Simulation summary

Formula; System; Method; Remark; Result
amorphous multicomponent oxide with In, Ga and Zn cations in a mole ratio of 5:1:6; "O atom (neighbours Ga at 1.87 Å (which has 4 O), Zn at 2.01 Å (4 O), Zn at 2.01 Å (3 O), Zn at 2.02 Å (4 O); 2.73 Å from the defect) at interstitial H (charge -1; as H on metal; nearest metals Zn at 1.6 Å, In at 2.6 Å, Zn at 2.7 Å, Ga at 3.1 Å and Zn at 3.1 Å)"; LAK on r²SCAN geometries; "such values missed their lab check; a learned potential made the glass; usually not the lowest form at this charge; includes a lasting rearrangement of the glass"; "¹⁷O QCC (C_Q) -3.11 MHz; electric-field-gradient (EFG) asymmetry η 0.46"
bond scission of adsorbed CHC(O)O that gives CC(O)O* and H* on iridium (100); -; RPBE//rev-vdW-DF2; -; activation energy from the adsorbed reactant 1.08 eV